Simulation summary

Task: estimate the ωB97M-V//ωB97X-D3(BJ) result for gaseous As(vinyl) (name: vinylarsenic).
Answer: As(4p) character of the attached electron's orbital at the anion's equilibrium geometry 80 %, C(2p) character of the attached electron's orbital at the anion's equilibrium geometry 18 % and rms radius of the added electron's orbital at the anion equilibrium geometry 2.1 Å